Simulation summary

| Crystal | Space group | Method | Result |
|---|---|---|---|
| cubic Mn₂Am₂O₇ | Fd3̄m | r²SCAN+U | magnetisation 1.62 T; spin polarisation at Fermi level 100 % |
| monoclinic Cs₄AuHCl₂ | P2/m | r²SCAN+rVV10 | mean Bader basin volume (Cs) 41.2 Å³; mean Bader basin volume (Au) 47.6 Å³; mean Bader basin volume (H) 25.9 Å³; mean Bader basin volume (Cl) 39.6 Å³ |